formula & symmetry & method & result \\
\hline
PbLaYO2 & C2/m, No. 12 & r²SCAN+rVV10 & density 7.09 g/cm³; energy above competing phases 12 meV/atom; cohesive energy 6.30 eV/atom; states at Fermi level 0.31 per eV per atom \\
HoCuAgIn & F-43m & r²SCAN & formation energy -0.37 eV/atom \\
CsCuCdI6 & P2, No. 3 & r²SCAN+rVV10 & formation energy -0.64 eV/atom \\
Ca2HgAsP & Cmc2_1, No. 36 & HSE & computed least direct gap 1.11 eV; density 5.21 g/cm³; energy above competing phases 9 meV/atom \\
ScMg2CSb & P4/mmm, No. 123 & LAK & density 4.23 g/cm³; states at Fermi level 0.10 per eV per atom \\
YSbTe & P4/nmm, No. 129 & r²SCAN+rVV10 & width of the hyperbolic range of photon energy 0.72 eV; chroma C* 10; lightness L* 64; redness a* 5; yellowness b* -9; least plasma energy over polarisations 0.80 eV \\
Tl5Se3 & R-3m, No. 166 & GGA-PBEsol & computed band gap 0.00 eV \\
PbTeO3 & P2_1/c, No. 14 & r²SCAN+rVV10 & static dielectric constant 31.2 \\
Zr2B2S & P-6m2, No. 187 & r²SCAN & plasma energy in r2SCAN 2.82 eV; resistivity at 300 K of a square wire 8 nm wide in r2SCAN 43.8 μΩ cm; phonon-limited resistivity at 77 K by Ziman's formula in r2SCAN 1.14 μΩ cm; rise of the phonon-limited resistivity with temperature at 300 K in r2SCAN 0.46 % per K; Drude lifetime of the electrons at 300 K in r2SCAN 37.4 fs; ratio of the highest to the lowest resistivity by direction in r2SCAN 1.9 \\
Sr2ClF3 & P-3m1, No. 164 & r²SCAN & density 4.24 g/cm³; energy above competing phases 63 meV/atom; cohesive energy 5.12 eV/atom \\
Hg3Br2 & C2/m, No. 12 & r²SCAN+rVV10 & electron mass in the lightest direction 0.18 mₑ; electron mass in the heaviest direction 4.91 mₑ; density-of-states mass of the electrons 1.95 mₑ; electrons' distance to the next band at their edge 1.25 eV; electrons' least distance to the next band, among the states near their edge 0.74 eV; hole mass in the lightest direction 0.98 mₑ \\
CeTh2O4Se2 & I4/mmm, No. 139 & r²SCAN & formation energy -3.39 eV/atom \\